Computed values

We ran PET-OMat-S (machine-learned potential) on hexagonal TiMoGe in P-62m and found that its bulk modulus is 169 GPa.
We ran PBEsol on monoclinic Ge3CO8 in C2 and found that its bulk modulus is 36 GPa.
When tetragonal Li2TaPO6 in P4/m is calculated with PBE, the bulk modulus is 181 GPa.
We ran r2SCAN on GeO2 in Pa-3 and found that its bulk modulus is 281 GPa. Experiment gives GeO2 (amorphous) a bulk modulus of 23 GPa.
When orthorhombic WTiV2O8 in Cmmm is calculated with PET-OMat-S (machine-learned potential), the bulk modulus is 196 GPa.
We ran PBEsol on rhombohedral Bi3Sb5 in R3m and found that its bulk modulus is 44 GPa.
When cubic MgAg2In in Fm-3m (on the lattice of MgAg2Cd) is calculated with PET-OMat-S (machine-learned potential), the bulk modulus is 75 GPa.
We ran PBEsol on wurtzite aluminum phosphide and found that its bulk modulus is 87 GPa. In experiments on AlP (F-43m), the bulk modulus is 95 GPa.